Simulation summary

Calculations on a (110) slab of CsCl-type CoFe (5.9 Å thick layer) with PBEsol yield a mean NN distance of 2.390 Å, a distance between the top and bottom atomic planes of the slab of 3.983 Å and a shortest nearest-neighbor distance of 2.352 Å.
With rev-vdW-DF2, we obtain for the (100) surface of In2TeS (Pmn21) (6.3 Å film) a CBM depth below vacuum of 4.92 eV.
With LDA, we obtain for Sc substituting for Ca in CaHgGeSb2 (P-6m2) (1 in 6) a density of states within about 0.4 eV of the Fermi energy of 0.473 states/eV per atom.
With r2SCAN, we obtain for a (11-20) slab of L11 PtCu (R-3m) (6.8 Å thick layer) (remark: doubtful: it includes the strain energy of another functional's geometry) a γ_surf of 2.06 J m-2.